According to rev-vdW-DF2, the reaction Rh(EtCp)(cod)* → Rh(cyclo[CCH2CH2CHCHCH2CH2CH])(EtCp)* + H* on Rh(211) precovered with 7.3 CO per nm² (1.78 nm² cell, cod: 1,5-cyclooctadiene) (remark: this method missed its lab check on clean surfaces' barriers) has a forward activation barrier from the adsorbed reactant of 0.40 eV, a transition-state energy referenced to the vapour-phase reactant of -1.65 eV and a transition-state destabilisation relative to the clean surface, both energies referenced to the gas (positive = less stable) of 1.12 eV. At the RPBE//rev-vdW-DF2 level, the reaction AlH2(N(CH3)2)* → AlH(N(CH3)2)* + H* on Al/Cu-terminated η2-CuAl(001) (axes b < c < a) shows a forward activation barrier from the adsorbed reactant of 0.69 eV and a transition-state energy referenced to the vapour-phase reactant of -0.92 eV. According to RPBE//rev-vdW-DF2, HCHO(ads) → CH2(ads) + O(ads) on Ir(111) at a PF3 precoverage of 2.9 nm⁻² (A = 1.03 nm²) has a forward activation barrier from the adsorbed reactant of 1.09 eV and a transition-state destabilisation relative to the clean surface, both energies referenced to the gas (positive = less stable) of 0.14 eV. At the optB88-vdW//rev-vdW-DF2 level, the reaction I2* → 2 I* on Ni/Si-terminated NiSi(111) precovered with 13.0 O per nm² (1.16 nm² cell) (remark: the same calculation in rev-vdW-DF2 missed its lab check on clean surfaces' barriers; the surface itself rearranges; the layer rearranges into a lower form than its reference; an adsorbed state may be short-lived; the layer has a lower arrangement that the search missed; counts from the reactant's rearranged layer; the top may be too high, as its layer is in a higher form than the reactant's; may include a further rebuilding of the surface; only an estimate, as no saddle converged) shows a forward activation barrier from the adsorbed reactant of 0.38 eV. According to optB88-vdW//rev-vdW-DF2, AlH(CH3)2(ad) → Al(CH3)2(ad) + H(ad) on Al/Ni-terminated NiAl(110) precovered with CH3 at 7.5 × 10¹⁴ cm⁻² (A = 0.94 nm²) (remark: the same calculation in rev-vdW-DF2 missed its lab check on clean surfaces' barriers; the layer rearranges into a lower form than its reference; an adsorbed state may be short-lived; the layer has a lower arrangement that the search missed; counts from the reactant's rearranged layer; the top may be too high, as its layer is in a higher form than the reactant's) has a forward activation barrier from the adsorbed reactant of 0.28 eV. At the rev-vdW-DF2 level, the reaction ScCp3* → ScCp2* + (Cp)* on Al/Sc-terminated Al3Sc(111) precovered with 10.3 Sc per nm² (A = 2.03 nm²) (remark: this method missed its lab check on clean surfaces' barriers; an adsorbed state may be short-lived; it may split as it lands; the program warned about an electronic state; only an estimate, as no saddle converged) shows a forward activation barrier from the adsorbed reactant of 0.37 eV. At the rev-vdW-DF2 level, CH3CH(CH3)OH(ads) → CH3CH(CH3)O(ads) + H(ads) on Mo(110) at a CH2CHCHCH2 precoverage of 1.8 nm⁻² (A = 1.12 nm²) (remark: this method missed its lab check on clean surfaces' barriers; the layer has a lower arrangement that the search missed) shows a forward activation barrier from the adsorbed reactant of 0.29 eV and a transition-state destabilisation relative to the clean surface, both energies referenced to the gas (positive = less stable) of 0.23 eV. According to optB88-vdW//rev-vdW-DF2, the reaction Hf(MeCp)2N* → Hf(MeCp)2* + N* on Hf/N-terminated HfN(100) (remark: the same calculation in rev-vdW-DF2 missed its lab check; an adsorbate's ring lies on the surface, and has nearly left its metal; the barrier may be far too high, as the path may not begin at the reactant's lowest pose) has a forward activation barrier from the adsorbed reactant of 2.70 eV.